Computed values

hybrid DFT (HSE06) predicts that hexagonal Hf2VC (P6_3/mmc) has a D(E) averaged from about 0.2 eV below to about 0.2 eV above E_F of 0.570 states/eV per atom, a spin polarisation in the vicinity of the Fermi level of 10.67 % and a largest local magnetic moment (spin contribution) of 2.252 Bohr magnetons.
DFT (r2SCAN) gives tetragonal V4GaSn (P4/mmm) (in the V4GaGe lattice) a D(E) averaged from about 0.2 eV below to about 0.2 eV above E_F of 0.612 states/eV per atom.